With harmonic transition-state theory on optB88-vdW//rev-vdW-DF2, we obtain for the H-transfer step from adsorbed CCHCHCHCC to the Rh(100) surface, CCHCHCHCC* → CCCHCHCC* + H* (remark: the same calculation in rev-vdW-DF2 missed its lab check on barriers) a log10 k_fwd (s⁻¹) at 200 °C of 7.1, a log10 k_fwd (s⁻¹) at 300 °C of 8.1, a log10 k_fwd (s⁻¹) at 400 °C of 8.8 and a base-10 logarithm of the per-site reverse rate constant in s⁻¹ at 300 °C and unit coverages of 6.8.

With harmonic transition-state theory on rev-vdW-DF2, we obtain for H transfer from adsorbed H2O to the surface, leaving adsorbed OH, on Ir(111) already bearing 1.9 MeCp ligands per square nanometer (lateral cell area: 1.61 nm²) (remark: this method missed its lab check on clean surfaces' barriers) a log10 k_fwd (s⁻¹) at 200 °C of 5.2, a log10 k_fwd (s⁻¹) at 300 °C of 6.2, a log10 k_fwd (s⁻¹) at 400 °C of 6.9 and a base-10 logarithm of the per-site reverse rate constant in s⁻¹ at 300 °C and unit coverages of 8.0.

Calculations on the reaction Ni(CH2CHCH2)(Cp)* → Ni(CH2CHCH)(Cp)* + H* on Si-terminated NiSi2(111) precovered with 5.2 I per nm² (lateral cell area: 1.15 nm²) with harmonic transition-state theory on optB88-vdW//rev-vdW-DF2 (remark: the same calculation in rev-vdW-DF2 missed its lab check on clean surfaces' barriers; the barrier may be too high, as the path starts above the reactants' lowest state; the barrier may be too low, as DFT didn't follow the whole path; may be too fast, as any rise to the separated fragments isn't counted) yield a log10 k_fwd (s⁻¹) at 200 °C of 4.1, a log10 k_fwd (s⁻¹) at 300 °C of 5.6 and a log10 k_fwd (s⁻¹) at 400 °C of 6.6.

With harmonic transition-state theory on rev-vdW-DF2, we obtain for the reaction N2H4* → 2 NH2* on Ru(0001) precovered with 1.9 chd per nm² (1.59 nm² cell, chd: 1,3-cyclohexadiene) (remark: this method missed its lab check on clean surfaces' barriers) a log10 k_fwd (s⁻¹) at 200 °C of 11.1, a log10 k_fwd (s⁻¹) at 300 °C of 11.4, a log10 k_fwd (s⁻¹) at 400 °C of 11.7 and a base-10 logarithm of the per-site reverse rate constant in s⁻¹ at 300 °C and unit coverages of -6.4.

With harmonic transition-state theory on r2SCAN+rVV10//rev-vdW-DF2, we obtain for the reaction Ru(Me-amd)2(CO)* → Ru(Me-amd)2* + CO* on Al/Ru-terminated RuAl(110) (Me-amd: N,N'-dimethylacetamidinate) (remark: the same calculation in rev-vdW-DF2 missed its lab check on barriers; the saddle has no imaginary mode on a rigid slab; the barrier may be too low, as DFT didn't follow the whole path; the slab's lower magnetic state isn't used) a log10 k_fwd (s⁻¹) at 200 °C of 11.6, a log10 k_fwd (s⁻¹) at 300 °C of 11.9, a log10 k_fwd (s⁻¹) at 400 °C of 12.2 and a base-10 logarithm of the per-site reverse rate constant in s⁻¹ at 300 °C and unit coverages of 4.1.

With harmonic transition-state theory on RPBE//rev-vdW-DF2, we obtain for HCl* dissociation to Cl* and H* on the Ni(111) surface (remark: the path may rise further; only an estimate, as no saddle converged; the reactant is unbound in this method, so this means little) a log10 k_fwd (s⁻¹) at 200 °C of 13.0, a log10 k_fwd (s⁻¹) at 300 °C of 13.1 and a log10 k_fwd (s⁻¹) at 400 °C of 13.1.

Calculations on the bond-breaking step MoO2Br2* → MoOBr2* + oxygen adatom on molybdenum (321) with a preadsorbed CH3 density of 7.2 nm⁻² (lateral cell area: 1.11 nm²) with harmonic transition-state theory on rev-vdW-DF2 (remark: this method missed its lab check on clean surfaces' barriers; the layer rearranges into a higher form than its reference, and a lower one may exist; the barrier may be too high, as the path starts above the reactants' lowest state; the search may have missed a lower arrangement of the layer; may be too fast, as any rise to the separated fragments isn't counted) yield a log10 k_fwd (s⁻¹) at 200 °C of 3.1, a log10 k_fwd (s⁻¹) at 300 °C of 4.8 and a log10 k_fwd (s⁻¹) at 400 °C of 6.0.

With harmonic transition-state theory on RPBE//rev-vdW-DF2, we obtain for the reaction Al(CH3CH(CH2)CH3)Br2* → Al(CH3CH(CH2)CH3)Br* + Br* on Al-terminated D023-ZrAl3(110) a log10 k_fwd (s⁻¹) at 200 °C of 12.3, a log10 k_fwd (s⁻¹) at 300 °C of 12.3, a log10 k_fwd (s⁻¹) at 400 °C of 12.3, a base-10 logarithm of the per-site reverse rate constant in s⁻¹ at 300 °C and unit coverages of 9.6 and a log10 of the reactive uptake coefficient per gas-surface collision at T = 300 °C of 0.0.

With harmonic transition-state theory on RPBE//rev-vdW-DF2, we obtain for the reaction Ti(CH3)Cl3* + AlH2* → Ti(CH3)Cl2* + AlH2Cl* on the Al-terminated Al3Ti(110) surface a base-10 logarithm of the per-site forward rate constant in s⁻¹ at 200 °C and unit coverages of 8.9, a base-10 logarithm of the per-site forward rate constant in s⁻¹ at 300 °C and unit coverages of 9.5, a base-10 logarithm of the per-site forward rate constant in s⁻¹ at 400 °C and unit coverages of 10.0 and a base-10 logarithm of the per-site reverse rate constant in s⁻¹ at 300 °C and unit coverages of 8.2.

With harmonic transition-state theory on rev-vdW-DF2, we obtain for SiN(CH3)2* → N(CH3)2* + Si* on Ti5Si3(0001) (Si/Ti-terminated) (remark: this method missed its lab check on barriers; the program warned about an electronic state) a log10 k_fwd (s⁻¹) at 200 °C of 3.7, a log10 k_fwd (s⁻¹) at 300 °C of 5.4, a log10 k_fwd (s⁻¹) at 400 °C of 6.6 and a base-10 logarithm of the per-site reverse rate constant in s⁻¹ at 300 °C and unit coverages of 2.9.

With harmonic transition-state theory on optB88-vdW//rev-vdW-DF2, we obtain for the reaction NiCl2* + Si* → NiCl* + SiCl* on Ni-terminated δ-Ni2Si(100) (axes b < a < c) precovered with 13.4 Si per nm² (lateral cell area: 1.05 nm²) (remark: the same calculation in rev-vdW-DF2 missed its lab check on clean surfaces' barriers; the surface itself rearranges; it may split as it lands; the barrier may be too low, as DFT didn't follow the whole path; may be too fast, as any rise to the separated fragments isn't counted) a base-10 logarithm of the per-site forward rate constant in s⁻¹ at 200 °C and unit coverages of 10.0, a base-10 logarithm of the per-site forward rate constant in s⁻¹ at 300 °C and unit coverages of 10.4 and a base-10 logarithm of the per-site forward rate constant in s⁻¹ at 400 °C and unit coverages of 10.7.

Calculations on the reaction Ta(HN(CH3)2)(N(CH3)2)4(NH2)* → Ta(N(CH3)2)4(NH2)* + HN(CH3)2* on N-terminated ε-TaN(10-11) with harmonic transition-state theory on optB88-vdW//rev-vdW-DF2 (remark: the same calculation in rev-vdW-DF2 missed its lab check on barriers) yield a log10 k_fwd (s⁻¹) at 200 °C of 10.6, a log10 k_fwd (s⁻¹) at 300 °C of 11.1, a log10 k_fwd (s⁻¹) at 400 °C of 11.5 and a base-10 logarithm of the per-site reverse rate constant in s⁻¹ at 300 °C and unit coverages of -11.1.